Calculated properties

| Formula | Space group | Case | Functional | Remark | Result |
|---|---|---|---|---|---|
| amorphous SiO2 with a surface OH density of 4.1 nm⁻² | - | reaction O-SiH2Me* + H2O → O-SiHMe(OH)* + H2 (co-reactant's ligand exchange; following O-H* + SiH3Me → O-SiH2Me* + H2; the grafted Si is bonded to one O of the surface), 1.45 nm² surface cell | r2SCAN+rVV10 | one patch of a glass that a learned potential made | highest occupied level of the slab (before the step, relative to vacuum) -8.16 eV; lowest unoccupied level of the slab (before the step, relative to vacuum) -2.00 eV; change in the cell's outward dipole (at the transition state, from the surface before the step) 0.23 e Å |
| gas-phase dissociative ionization e⁻ + GaMe3(py) → GaMe2(py) + CH3⁺ + 2 e⁻ | - | py: pyridine | ωB97M-V//ωB97X-D3(BJ) | not checked against measurements | thermochemical threshold energy at 0 K 12.83 eV |
| unsupported 6-cation-layer HfO2 (101) slab cleaved from the tetragonal P42/nmc phase | - | indexed on a 3.6 × 3.6 × 5.2 Å cell, with 2 H2O taken up on each face, doped with 2 La for Hf and 1 O vacancy per 45 Å² cell, dopants in the second cation layer at the face with the lower vacuum level before doping | r2SCAN on r2SCAN+rVV10 geometries | the same calculation in r2SCAN+rVV10 missed its lab check; the doped film is only metastable with the dopants in the middle | segregation energy from the film's middle (negative if favorable) -0.129 eV per La |
| HfO2 | Pca21 | Sr dopant on a Hf site neighboring a Sr dopant on a Hf site, charge -1, spin 1/2, about C1 symmetry, nucleus: O with 1 O at 2.06 Å and 4 Hf at 2.14 to 2.29 Å, 2.06 Å from the atom with the most spin | HSE06 | the electron may be partly the host's own | principal ¹⁷O hyperfine value (smallest in size) -27.5 MHz; principal ¹⁷O hyperfine value (middle in size) -27.7 MHz; principal ¹⁷O hyperfine value (largest in size) -198 MHz; core-polarization part of the isotropic ¹⁷O hyperfine coupling 48.3 MHz |